First-principles data

| formula | symmetry | case | theory | remark | principal ⁶⁹Ga hyperfine value (smallest in size) [MHz] | principal ⁶⁹Ga hyperfine value (middle in size) [MHz] | principal ⁶⁹Ga hyperfine value (largest in size) [MHz] |
|---|---|---|---|---|---|---|---|
| wurtzite GaN | P63mc | Ca on Ga's site next to Fe on Ga's site, charge -1, spin 5/2, about Cs symmetry, nucleus: Ga with 4 N at 1.94 to 1.95 Å, 3.15 Å from the atom with the most spin, mean of 2 alike | hybrid DFT (HSE06) | the isotropic part lacks core polarization | 5.03 | 5.84 | 8.02 |
| beta-Ga2O3 | - | complex of Al incorporated on the Ga sublattice and Li incorporated on the Ga sublattice (AlGa–LiGa), charge -1, spin 1/2, on the Ga site with 4 O at a mean 1.84 Å and the Ga site with 6 O at a mean 2.00 Å, about C1 symmetry, nucleus: Ga with 6 O at 1.92 to 2.09 Å, 2.01 Å from the atom with the most spin | hybrid DFT (HSE06) | the isotropic part lacks core polarization | -66.7 | -67.0 | -69.6 |